Calculated properties

Task: estimate the r²SCAN result for an O atom (bonded to 3 In and 1 Zn at 2.07 to 2.33 Å) in amorphous In-Zn-O with In:Zn = 1:2 (pristine, quenched model 7) (remark: such values missed their lab check; a learned potential made the glass).
Answer: ¹⁷O quadrupole coupling constant (C_Q) -1.48 MHz and ηQ 0.62

Q: What does r²SCAN give for an O atom (bonded to 2 Ga; 3.63 Å from the defect) at an O vacancy (charge 0; the missing O was bonded to 3 Ga; nearest metals Ga at 1.5 Å, Ga at 1.6 Å, Ga at 2.1 Å, Ga at 3.6 Å and Ga at 3.7 Å) in amorphous Ga-Zn-O with Ga:Zn = 5:1 (remark: such values missed their lab check; a learned potential made the glass)?
A: The ¹⁷O quadrupole coupling constant (C_Q) is 4.68 MHz and the ηQ is 0.79.

Task: estimate the r²SCAN result for an O atom (bonded to 3 In and 1 Ga; 2.81 Å from the defect) at an O vacancy holding one H (charge -1; as H on metal; the missing O was bonded to 3 In; nearest metals In at 2.0 Å, In at 2.1 Å, In at 2.3 Å, In at 3.1 Å and In at 3.3 Å) in a-In–Ga–Zn–O with cation ratio In:Ga:Zn = 4:1:1 (remark: such values missed their lab check; a learned potential made the glass; metals trap two of the electrons, and in HSE06 such forms are almost never as stable as charge +1; includes a lasting rearrangement of the glass; the sign means little, as η is near 1).
Answer: ¹⁷O quadrupole coupling constant (C_Q) -2.29 MHz and ηQ 0.93

Q: What does r²SCAN give for an O atom (bonded to 2 In and 2 Ga; 3.68 Å from the defect) at an O vacancy holding two H (charge +2; as one H on metal and a hydroxyl; the missing O was bonded to 2 In and 2 Ga; nearest metals Ga at 1.8 Å, In at 2.4 Å, Ga at 2.4 Å, In at 2.4 Å and Ga at 3.4 Å) in amorphous In-Ga-O with In:Ga = 3:1 (remark: such values missed their lab check; a learned potential made the glass)?
A: The ¹⁷O quadrupole coupling constant (C_Q) is 3.33 MHz and the ηQ is 0.19.

Task: estimate the r²SCAN result for an O atom (bonded to 3 In and 1 Ga; 3.10 Å from the defect) at an O vacancy with one H 3.0 Å away (charge +1; as H on metal; the missing O was bonded to 2 In and 2 Ga; the metals nearest to the vacant site are In at 2.2 Å, Ga at 2.4 Å, Ga at 2.4 Å, In at 2.8 Å and Ga at 3.4 Å) in amorphous In-Ga-O with In:Ga = 1:1 (remark: such values missed their lab check; a learned potential made the glass).
Answer: ¹⁷O quadrupole coupling constant (C_Q) -2.93 MHz and ηQ 0.77

Task: estimate the LAK on r²SCAN geometries result for an O atom (bonded to 2 In and 2 Ga; 3.06 Å from the defect) at an O vacancy (charge +2; the missing O was bonded to 2 Ga; nearest metals Ga at 2.2 Å, Ga at 2.7 Å, Ga at 2.9 Å, In at 3.4 Å and In at 3.5 Å) in amorphous In-Ga-O with In:Ga = 1:2 (remark: such values missed their lab check; a learned potential made the glass).
Answer: ¹⁷O quadrupole coupling constant (C_Q) 2.80 MHz

Q: What does r²SCAN give for an O atom (bonded to 4 Zn at 1.93 to 2.06 Å) in amorphous In-Ga-Zn oxide (In:Ga:Zn = 2:1:3) (defect-free, quenched sample 5) (remark: such values missed their lab check; a learned potential made the glass)?
A: The ¹⁷O quadrupole coupling constant (C_Q) is 1.63 MHz and the ηQ is 0.79.

Q: What does r²SCAN give for an O atom (bonded to 1 In, 1 Ga and 2 Zn; 3.00 Å from the defect) at an O vacancy (charge 0; the missing O was bonded to 2 In and 1 Ga; nearest metals Zn at 1.5 Å, Ga at 1.8 Å, In at 2.2 Å, In at 2.4 Å and In at 3.7 Å) in amorphous In-Ga-Zn oxide (In:Ga:Zn = 1:2:1) (remark: such values missed their lab check; a learned potential made the glass)?
A: The ¹⁷O quadrupole coupling constant (C_Q) is 3.14 MHz and the ηQ is 0.19.